Computed values

crystal & space group & system & functional & remark & result \\
\hline
cubic Al & #225 & Ru-F pair (Ru on Al's site and F off-centre on a vacant Al site), periodic simulation cell of 108 sites & PBEsol on rescaled r2SCAN geometries & the same calculation in r2SCAN missed its lab check on indium's pairs in Cu and Ag; takes r2SCAN's k-mesh correction, which is too large for this functional; may include binding to the vacancy beside F; may not be converged with the k-mesh & E$_{bind}$ for the most energetically favourable geometry found (positive if bound) 0.195 eV \\
OH-terminated amorphous SiO$_2$ (4.1 OH nm⁻²) & - & Mo(CO)6 adsorbed on a full inhibitor layer of butylphosphonic acid (bound by BuPO3H2 + OH* → PC4H10O3* + H2O; 3.4 per nm²), less one molecule per cell,, surface cell area 1.45 nm² & r2SCAN+rVV10 & not checked against measurements; one patch of a glass that a learned potential made; the slab has a lower form & molecular adsorption energy (negative if bound) -0.86 eV \\
near-interface V_O at Si(001)/SiO$_2$, interface model 2 & - & layer: amorphous SiO$_2$, distance from interface 1: 5.2 Å, bonded atoms: 2 Si & HSE06 & one site in one model; a metastable level; this method missed its lab check & (+2/+1) charge transition level above the Si VBM 0.50 eV; E$_c$ − E(+2/+1), Si 0.63 eV; E$_t$ − E$_v$ (+2/+1), a-SiO$_2$ 4.26 eV; E$_{CBM}$(a-SiO$_2$) − ε(+2/+1) 3.21 eV \\
amorphous Si3N4 with 4.3 NH2 and 4.3 NH per nm², carrying the product of N-H* + Mo(NtBu)2(NMe2)2 → N-Mo(NtBu)2(NMe2)* + HNMe2 & - & reaction Mo(NtBu)2(NMe2)* + H2 → MoH(NtBu)(NHtBu)(NMe2)*, in-plane cell area 2.33 nm², pressure of the gas 10 Pa & transition-state theory on HSE06-D3(BJ)//r2SCAN+rVV10 & not checked against measurements; its edge-sharing tetrahedra may be unusually reactive; one patch of a glass that a learned potential made; the slab has a lower form; with estimated vibrations & log10[k(250 °C)/s⁻¹] for the adsorbed precursor state reacting -1.3 \\
reaction Al(CH3CH(CH2)CH3)(Cp)* → Al(Cp)* + CH3CH(CH2)CH3* on Al-terminated θ-CuAl2(001) & - & - & rev-vdW-DF2 & this method puts whole depositions too far uphill; a bond is so stretched that an adsorbate may be little more than its pieces & ΔE of reaction with adsorbates at infinite separation 0.01 eV \\
reaction TaF$_2$Cl$_3$(g) + e⁻ → TaFCl$_3$⁺(g) + F(g) + 2e⁻ & - & - & CCSD(T)//ωB97X-D3(BJ) & not checked against measurements & minimum energy thermochemically required for the reaction at 0 K 12.82 eV \\
amorphous Al$_2$O$_3$ with a surface OH density of 7.2 nm⁻² & - & Hf atom (bonded to 4 Cl, and to 3 O of the surface) of intact adsorbed HfCl4, surface coverage 0.90 nm⁻² & r2SCAN ΔSCF on r2SCAN+rVV10 geometries & its lab check passed, but had no case like this; one small patch, and a learned potential made the glass; the surface is metastable, as it has a lower form; its calibration, in a metal, may not carry over; a bond of the surface opens; less sure for a transition metal in a compound & Hf 4f7/2 XPS binding energy referred to the vacuum level of the surface before adsorption and calibrated to a single measured peak 22.39 eV \\
Si2CN4 & Aea2 & Na on C's site & r²SCAN & this charge state isn't settled & distance between Na and its nearest neighbor N in the +3 charge state 2.44 angstrom; displacement of Na from the lattice site in charge state +3 2.79 angstrom; distance between Na and its nearest neighbor N in the +2 charge state 2.52 angstrom; displacement of Na from the lattice site in charge state +2 2.30 angstrom; distance between Na and its nearest neighbor N in the +1 charge state 2.39 angstrom; displacement of Na from the lattice site in charge state +1 2.53 angstrom \\
amorphous In-Ga-Zn oxide (In:Ga:Zn = 1:3:6) & - & O atom (bonded to 2 Ga and 1 Zn; 3.50 Å from the defect) at interstitial H (charge +1; as a hydroxyl; nearest metals Zn at 2.5 Å, Zn at 2.5 Å, In at 2.7 Å, Ga at 2.9 Å and Zn at 3.0 Å) & r²SCAN & not checked against measurements; a learned potential made the glass; the structure isn't a minimum in HSE06; without the cell's charged background, about 0.2 eV higher per unit of positive charge; with the core hole its sign may differ & ΔE$_B$(O 1s, initial state) with respect to the pristine-film O average 0.03 eV; change in the atom's initial-state O 1s binding energy on introducing the defect 0.11 eV \\
gaseous Cu(Me-amd)2 & - & Me-amd: N,N'-dimethylacetamidinato & PBE0-D3(BJ) & - & d_Cu-N (central atom-ligand bond) 1.985 angstrom; intrinsic atomic orbital charge on the central Cu 1.15 e; q(Cu) of the central atom from Bader analysis 1.10 e \\
I41/amd TiO$_2$ (anatase) as a freestanding (100) slab 8 cation layers thick & - & (2×1) cell, 2 H$_2$O(ads)/72 Å² on each side & one-shot HSE06 on r2SCAN+rVV10 orbitals and geometries & not checked against measurements; sensitive to the arrangement of H; the k-mesh can miss a band edge & ionization energy averaged over both surfaces 7.79 eV \\
baddeleyite (ZrO$_2$) & - & Rh substituting for Zr, net magnetization 3 μB (q = +2), 2 μB (q = +1) & r²SCAN & the same atoms are lower as another defect; the host also self-traps holes; from an extrapolated curve; such barriers missed their lab check, and real ones can be far lower & activation barrier for capture of a hole at charge +1, Marcus model 0.12 eV \\
gas-phase dissociative ionization e⁻ + Ni(CO)2(SMe2) → Ni(CO)(SMe2) + CO⁺ + 2 e⁻ & - & - & r2SCAN-D4//ωB97X-D3(BJ) & not checked against measurements & minimum energy thermochemically required for the reaction at 0 K 15.71 eV \\
low-density amorphous InGaZnO$_4$ (5.24 g/cm³) & - & O atom (bonded to 1 In, 1 Ga and 1 Zn; 3.57 Å from the defect) at interstitial H (charge -1; as a hydroxyl; nearest metals Zn at 2.3 Å, Zn at 2.6 Å, In at 2.9 Å, In at 3.0 Å and In at 3.3 Å) & LAK on r2SCAN geometries & such values missed their lab check; a learned potential made the glass; metals trap two of the electrons, and in HSE06 such forms are almost never as stable as charge +1 & C_Q (e²qQ/h) of ¹⁷O 4.85 MHz \\
cubic BAs & #216 & under uniaxial tension along [111], all other stress components relaxed & PBEsol & the same calculation in r2SCAN missed its lab check & ideal tensile strength (first maximum of the true stress) 29.3 GPa \\
(1,5-cyclooctadiene)(ethylcyclopentadienyl)iridium adsorbed on Ir(111), with a quarter layer of O in fcc hollows (2×2) & - & adsorbed without dissociation, 0.98/nm² & r2SCAN+rVV10 & - & minimum C-Ir distance between adsorbate C and surface Ir 2.12 angstrom; largest change in carbon-hydrogen bond length on adsorption 0.110 angstrom; largest change in iridium-carbon bond length on adsorption 0.066 angstrom; largest adsorption-induced change in C-C bond length 0.049 angstrom \\
fluorinated ($\bar{1}$11) surface of monoclinic ZrO$_2$ with 18.0 F atoms per nm² & - & top Zr atom (originally bonded to already come out onto the surface, 6.4 Å from its site, and has 6 F) carrying 1 NH3, rebuilt surface geometry, in-plane cell area 1.33 nm² & r2SCAN+rVV10 & includes a rearrangement of the surface; the surface has many rebuilt forms, and lower ones may exist; the surface is metastable, as it has a lower form & Bader charge of the Zr atom 2.79 e; total Bader charge on the ligands 0.15 e; Δz(Zr), outward positive -1.43 angstrom; length of the shortest bond between Zr and a surface atom 2.06 angstrom; N$_b$(Zr–surface), remaining 5 \\
gaseous NbH5 & - & name: niobium pentahydride & binary-encounter-Bethe (BEB) theory on Hartree-Fock orbitals with an ωB97M-V threshold & not checked against measurements; Hartree-Fock's electronic state may differ from DFT's & k$_{iz}$ (Maxwellian, T$_e$ = 2 eV) 1.9e-16 m³/s; k$_{iz}$ (Maxwellian, T$_e$ = 3 eV) 1.8e-15 m³/s; k$_{iz}$ (Maxwellian, T$_e$ = 5 eV) 1.2e-14 m³/s; k$_{iz}$ (Maxwellian, T$_e$ = 10 eV) 6e-14 m³/s \\
4H-SiC & - & Cl substituting for C, C(h) site, total magnetization 0 μ_B (q = +3) and 1 μ_B (q = +2), metastable structure at q = +3 & DD-r2SCAN & other motions may carry the capture; the carrier moves to other atoms on the way, and a lower barrier may exist; such barriers missed their lab check, and real ones can be far lower & nonradiative electron capture barrier in the Marcus approximation, charge state +3 before capture 0.49 eV \\
reaction (Cp)* → CHCHCHCHCH* on Rh(111) precovered with 4.0 CO per nm² & - & supercell area of 1.01 nm² & harmonic transition-state theory on optB88-vdW//rev-vdW-DF2 & the same calculation in rev-vdW-DF2 missed its lab check on clean surfaces' barriers & log10(k$_1$/s⁻¹), forward step, T = 200 °C 0.8; log10(k$_1$/s⁻¹), forward step, T = 300 °C 3.0; log10(k$_1$/s⁻¹), forward step, T = 400 °C 4.5; lg(k$_{rev}$/s⁻¹) at 300 °C 7.5 \\
calcium-doped wurtzite Zn$_{0.67}$Mg$_{0.33}$O (8.33% of cation sites) & - & no applied stress, one SQS realization with cell contents Zn$_{28}$Mg$_{16}$Ca$_4$O$_{48}$ & LDA & not checked against measurements & thickness-mode electromechanical coupling coefficient kt² 17.1 % \\
gas-phase reaction Ni(tmeda)Cl2 → Ni(CH3N(CH2)CH2CH2N(CH3)CH3)Cl + HCl & - & tmeda: tetramethylethylenediamine & ωB97M-V//PBE0-D3(BJ) & this method missed its lab check on main-group barriers; the saddle lies below the separated products; a bond opens before this saddle, over an unknown barrier & Eyring activation enthalpy at 298 K (single step) 220.7 kJ/mol \\
hexagonal intermetallic WAl$_5$(10$\bar{1}$2) surface & #182 & outer planes as cut: Al2/AlW/Al2/AlW at depths of 0.0/0.5/1.0/1.5 Å & RPBE//rev-vdW-DF2 & not checked against measurements & vacuum work function 4.03 eV \\
pristine Cu(111) & - & reaction [C6H13S]* + Ru(EtCp)2 → EtCp* + [C6H13S]Ru(EtCp) (Ru(EtCp)2 = bis(ethylcyclopentadienyl)ruthenium) at a full inhibitor layer of hexanethiol (bound by HexSH → C6H13S* + ½ H2; 6.1 per nm²), in-plane cell area 1.48 nm², pressure of the gas 10 Pa & transition-state theory on rev-vdW-DF2//r2SCAN+rVV10 & not checked against measurements; a structure isn't fully relaxed; an inhibitor lifts off the surface, over an unknown barrier; from a constrained structure, not a true saddle; its electronic state is in doubt; with estimated vibrations & log10[k(250 °C)/s⁻¹] for the adsorbed precursor state reacting -49.3 \\